First-principles data

Calculations on VPdS$_{2}$ in P$\bar{6}$m2 with DFT-HSE06 yield a stiffness matrix element C13 of 59.73 GPa, a stiffness matrix element C33 of 499.2 GPa, a stiffness matrix element C44 of 34.46 GPa, a polycrystalline Poisson's ratio ν (Hill average) of 0.288, a longitudinal wave speed c$_{L}$ in a polycrystal of 5.930 km s⁻¹ and a transverse acoustic velocity v$_{T}$ in polycrystalline form of 3.236 km s⁻¹.
With DFT-PBEsol, we obtain for SrRhO6Br in P312 a stiffness matrix element C13 of 53.85 GPa, a stiffness matrix element C33 of 118.2 GPa, a stiffness matrix element C44 of 43.07 GPa, a polycrystalline Poisson's ratio ν (Hill average) of 0.293, a longitudinal wave speed c$_{L}$ in a polycrystal of 5.720 km s⁻¹ and a transverse acoustic velocity v$_{T}$ in polycrystalline form of 3.096 km s⁻¹.
Calculations on ScNi$_{2}$Zn in P4/mmm (on the lattice of TiNi2Zn) with DFT-r2SCAN yield a stiffness matrix element C13 of 163.5 GPa, a stiffness matrix element C33 of 248.8 GPa, a stiffness matrix element C44 of 80.41 GPa and a polycrystalline Poisson's ratio ν (Hill average) of 0.380.
Calculations on NaSrSbCl$_{6}$ in P312 with DFT-PBEsol yield a stiffness matrix element C13 of 11.74 GPa, a stiffness matrix element C33 of 18.71 GPa, a stiffness matrix element C44 of 6.48 GPa, a polycrystalline Poisson's ratio ν (Hill average) of 0.333, a longitudinal wave speed c$_{L}$ in a polycrystal of 3.054 km s⁻¹ and a transverse acoustic velocity v$_{T}$ in polycrystalline form of 1.528 km s⁻¹.
With DFT-PBEsol, we obtain for BaAuCu$_{2}$ in R$\bar{3}$m a stiffness matrix element C13 of 23.52 GPa, a stiffness matrix element C33 of 80.83 GPa, a stiffness matrix element C44 of 9.27 GPa, a polycrystalline Poisson's ratio ν (Hill average) of 0.371, a longitudinal wave speed c$_{L}$ in a polycrystal of 3.130 km s⁻¹ and a transverse acoustic velocity v$_{T}$ in polycrystalline form of 1.416 km s⁻¹.
Calculations on CaH$_{2}$Te$_{2}$ in P$\bar{3}$m1 with DFT (LDA) yield a stiffness matrix element C13 of 10.25 GPa, a stiffness matrix element C33 of 22.58 GPa, a stiffness matrix element C44 of 10.55 GPa and a polycrystalline Poisson's ratio ν (Hill average) of 0.373.
With DFT-PBEsol, we obtain for SrPtCuZn in R3m a stiffness matrix element C13 of 22.85 GPa, a stiffness matrix element C33 of 93.94 GPa, a stiffness matrix element C44 of 15.11 GPa, a polycrystalline Poisson's ratio ν (Hill average) of 0.310, a longitudinal wave speed c$_{L}$ in a polycrystal of 3.536 km s⁻¹ and a transverse acoustic velocity v$_{T}$ in polycrystalline form of 1.856 km s⁻¹.
With DFT-PBEsol, we obtain for BaLaPSe in R3m a stiffness matrix element C13 of 39.27 GPa, a stiffness matrix element C33 of 88.63 GPa, a stiffness matrix element C44 of 40.69 GPa, a polycrystalline Poisson's ratio ν (Hill average) of 0.259, a longitudinal wave speed c$_{L}$ in a polycrystal of 4.329 km s⁻¹ and a transverse acoustic velocity v$_{T}$ in polycrystalline form of 2.470 km s⁻¹.
With DFT-PBEsol, we obtain for NiGaSe$_{2}$ in P$\bar{4}$m2 a stiffness matrix element C13 of 65.86 GPa, a stiffness matrix element C33 of 111.0 GPa, a stiffness matrix element C44 of 35.50 GPa, a polycrystalline Poisson's ratio ν (Hill average) of 0.357, a longitudinal wave speed c$_{L}$ in a polycrystal of 4.311 km s⁻¹ and a transverse acoustic velocity v$_{T}$ in polycrystalline form of 2.034 km s⁻¹.
Calculations on Pd$_{2}$CuIn in P4/mmm with DFT-PBEsol yield a stiffness matrix element C13 of 137.7 GPa, a stiffness matrix element C33 of 213.2 GPa, a stiffness matrix element C44 of 86.98 GPa, a polycrystalline Poisson's ratio ν (Hill average) of 0.327, a longitudinal wave speed c$_{L}$ in a polycrystal of 4.769 km s⁻¹ and a transverse acoustic velocity v$_{T}$ in polycrystalline form of 2.421 km s⁻¹.
With r²SCAN+D3(BJ), we obtain for AlGeS3 in P-31m a stiffness matrix element C13 of 7.02 GPa, a stiffness matrix element C33 of 35.49 GPa, a stiffness matrix element C44 of 3.85 GPa and a polycrystalline Poisson's ratio ν (Hill average) of 0.277.
With DFT-PBEsol, we obtain for InTaNi2 in P4/mmm (on the lattice of AlTaNi2) a stiffness matrix element C13 of 283.5 GPa, a stiffness matrix element C33 of 351.9 GPa, a stiffness matrix element C44 of 153.8 GPa and a polycrystalline Poisson's ratio ν (Hill average) of 0.386.
With DFT-r2SCAN, we obtain for NbNi$_{4}$ in R$\bar{3}$m a stiffness matrix element C13 of 116.6 GPa, a stiffness matrix element C33 of 350.9 GPa, a stiffness matrix element C44 of 70.06 GPa, a maximum site-projected spin moment of 0.826 μB, a polycrystalline Poisson's ratio ν (Hill average) of 0.373 and a longitudinal wave speed c$_{L}$ in a polycrystal of 5.383 km s⁻¹.
Calculations on AgAu3Al4O8 in R-3m with BLYP+D3(BJ) yield a stiffness matrix element C13 of 68.02 GPa, a stiffness matrix element C33 of 469.0 GPa, a stiffness matrix element C44 of 14.58 GPa, a polycrystalline Poisson's ratio ν (Hill average) of 0.344, a longitudinal wave speed c$_{L}$ in a polycrystal of 5.333 km s⁻¹ and a transverse acoustic velocity v$_{T}$ in polycrystalline form of 2.602 km s⁻¹.
With DFT-r2SCAN, we obtain for NbMn$_{8}$Ni$_{3}$ in P3m1 (remark: doubtful) a stiffness matrix element C13 of 49.17 GPa, a stiffness matrix element C33 of 229.8 GPa, a stiffness matrix element C44 of 44.85 GPa, a maximum site-projected spin moment of 3.048 μB, a polycrystalline Poisson's ratio ν (Hill average) of 0.197 and a longitudinal wave speed c$_{L}$ in a polycrystal of 3.574 km s⁻¹.
With DFT-r2SCAN, we obtain for KGaSiS$_{4}$ in I$\bar{4}$ a stiffness matrix element C13 of 17.87 GPa, a stiffness matrix element C33 of 36.67 GPa, a stiffness matrix element C44 of 13.94 GPa, a polycrystalline Poisson's ratio ν (Hill average) of 0.260, a longitudinal wave speed c$_{L}$ in a polycrystal of 4.463 km s⁻¹ and a transverse acoustic velocity v$_{T}$ in polycrystalline form of 2.543 km s⁻¹.
With rVV10, we obtain for TaTe2 in R3m (at 6 GPa) a stiffness matrix element C13 of 39.43 GPa, a stiffness matrix element C33 of 128.4 GPa, a stiffness matrix element C44 of 30.76 GPa and a polycrystalline Poisson's ratio ν (Hill average) of 0.283.
With DFT-PBEsol, we obtain for Np$_{2}$Rh$_{2}$Zn in P4/mbm a stiffness matrix element C13 of 120.5 GPa, a stiffness matrix element C33 of 192.1 GPa, a stiffness matrix element C44 of 35.44 GPa, a maximum site-projected spin moment of 3.078 μB, a polycrystalline Poisson's ratio ν (Hill average) of 0.390 and a longitudinal wave speed c$_{L}$ in a polycrystal of 3.592 km s⁻¹.
Calculations on V$_{2}$CrMo in P4/mmm with DFT-r2SCAN yield a stiffness matrix element C13 of 155.6 GPa, a stiffness matrix element C33 of 388.4 GPa, a stiffness matrix element C44 of 32.20 GPa, a polycrystalline Poisson's ratio ν (Hill average) of 0.388, a longitudinal wave speed c$_{L}$ in a polycrystal of 6.279 km s⁻¹ and a transverse acoustic velocity v$_{T}$ in polycrystalline form of 2.688 km s⁻¹.
Calculations on Li$_{2}$NbVTe$_{4}$ in P$\bar{6}$m2 with DFT-PBEsol yield a stiffness matrix element C13 of 33.29 GPa, a stiffness matrix element C33 of 77.84 GPa, a stiffness matrix element C44 of 35.44 GPa, a polycrystalline Poisson's ratio ν (Hill average) of 0.231, a longitudinal wave speed c$_{L}$ in a polycrystal of 3.984 km s⁻¹ and a transverse acoustic velocity v$_{T}$ in polycrystalline form of 2.358 km s⁻¹.
With DFT-PBEsol, we obtain for infinite-layer SrCuO$_{2}$ a stiffness matrix element C13 of 48.12 GPa, a stiffness matrix element C33 of 175.2 GPa, a stiffness matrix element C44 of 54.52 GPa, a polycrystalline Poisson's ratio ν (Hill average) of 0.257, a longitudinal wave speed c$_{L}$ in a polycrystal of 6.104 km s⁻¹ and a transverse acoustic velocity v$_{T}$ in polycrystalline form of 3.489 km s⁻¹.
Calculations on SrGeS2 in P4/mmm with GAM yield a stiffness matrix element C13 of 21.33 GPa, a stiffness matrix element C33 of 106.6 GPa, a stiffness matrix element C44 of 23.22 GPa, a polycrystalline Poisson's ratio ν (Hill average) of 0.240, a longitudinal wave speed c$_{L}$ in a polycrystal of 4.987 km s⁻¹ and a transverse acoustic velocity v$_{T}$ in polycrystalline form of 2.917 km s⁻¹.
Calculations on Cr$_{2}$Fe$_{5}$Ni in I4/mmm with DFT-PBEsol (remark: doubtful) yield a stiffness matrix element C13 of 122.4 GPa, a stiffness matrix element C33 of 262.9 GPa, a stiffness matrix element C44 of 179.2 GPa, a maximum site-projected spin moment of 1.564 μB, a polycrystalline Poisson's ratio ν (Hill average) of 0.208 and a longitudinal wave speed c$_{L}$ in a polycrystal of 6.377 km s⁻¹.
With DFT-r2SCAN, we obtain for InZrN2 in P4/mmm (on the lattice of YZrN2) a stiffness matrix element C13 of 118.4 GPa, a stiffness matrix element C33 of 283.2 GPa, a stiffness matrix element C44 of 49.88 GPa, a polycrystalline Poisson's ratio ν (Hill average) of 0.309, a longitudinal wave speed c$_{L}$ in a polycrystal of 5.969 km s⁻¹ and a transverse acoustic velocity v$_{T}$ in polycrystalline form of 3.140 km s⁻¹.
Calculations on Co$_{4}$Cu$_{3}$ in I4/mmm with DFT-PBEsol yield a stiffness matrix element C13 of 176.7 GPa, a stiffness matrix element C33 of 248.0 GPa, a stiffness matrix element C44 of 130.3 GPa, a maximum site-projected spin moment of 1.523 μB, a polycrystalline Poisson's ratio ν (Hill average) of 0.316 and a longitudinal wave speed c$_{L}$ in a polycrystal of 5.725 km s⁻¹.
With DFT-r2SCAN, we obtain for CrFe$_{2}$Ni$_{9}$ in P4/mmm a stiffness matrix element C13 of 154.7 GPa, a stiffness matrix element C33 of 284.5 GPa, a stiffness matrix element C44 of 149.6 GPa, a maximum site-projected spin moment of 3.208 μB, a polycrystalline Poisson's ratio ν (Hill average) of 0.275 and a longitudinal wave speed c$_{L}$ in a polycrystal of 6.211 km s⁻¹.
With DFT (LDA), we obtain for Mn$_{3}$SnGe$_{2}$ in P6/mmm a stiffness matrix element C13 of 85.12 GPa, a stiffness matrix element C33 of 283.8 GPa, a stiffness matrix element C44 of 88.57 GPa, a maximum site-projected spin moment of 1.800 μB, a magnetocrystalline anisotropy per atom (positive favours an easy axis over an easy plane) of 0.027 meV per atom and a K$_{u}$ of 0.294 MJ/m³.
With DFT-PBEsol, we obtain for ScYAsSb in R3m a stiffness matrix element C13 of 58.82 GPa, a stiffness matrix element C33 of 118.5 GPa, a stiffness matrix element C44 of 63.39 GPa, a polycrystalline Poisson's ratio ν (Hill average) of 0.262, a longitudinal wave speed c$_{L}$ in a polycrystal of 4.873 km s⁻¹ and a transverse acoustic velocity v$_{T}$ in polycrystalline form of 2.768 km s⁻¹.
With HSE12, we obtain for RuNiAl$_{2}$ in P4/mmm a stiffness matrix element C13 of 106.2 GPa, a stiffness matrix element C33 of 370.6 GPa, a stiffness matrix element C44 of 110.8 GPa, a polycrystalline Poisson's ratio ν (Hill average) of 0.246, a longitudinal wave speed c$_{L}$ in a polycrystal of 7.061 km s⁻¹ and a transverse acoustic velocity v$_{T}$ in polycrystalline form of 4.099 km s⁻¹.
Calculations on Sc$_{2}$Ru$_{3}$Co in R$\bar{3}$m with DFT-r2SCAN yield a stiffness matrix element C13 of 113.5 GPa, a stiffness matrix element C33 of 290.1 GPa, a stiffness matrix element C44 of 55.78 GPa, a maximum site-projected spin moment of 1.458 μB, an orbital magnetic moment μ$_{L}$ of the most magnetic species of 0.084 μB and a polycrystalline Poisson's ratio ν (Hill average) of 0.370.
With DFT-HSE06, we obtain for WRhNi$_{2}$ in P4/mmm (on the lattice of TaRhNi2) a stiffness matrix element C13 of 173.3 GPa, a stiffness matrix element C33 of 302.5 GPa, a stiffness matrix element C44 of 143.7 GPa, a maximum site-projected spin moment of 0.567 μB, a polycrystalline Poisson's ratio ν (Hill average) of 0.358 and a longitudinal wave speed c$_{L}$ in a polycrystal of 4.885 km s⁻¹.
Calculations on MnPtNi$_{2}$ in P4/mmm with DFT-r2SCAN yield a stiffness matrix element C13 of 155.0 GPa, a stiffness matrix element C33 of 270.8 GPa, a stiffness matrix element C44 of 137.0 GPa, a maximum site-projected spin moment of 3.804 μB, an orbital magnetic moment μ$_{L}$ of the most magnetic species of 0.026 μB and a polycrystalline Poisson's ratio ν (Hill average) of 0.285.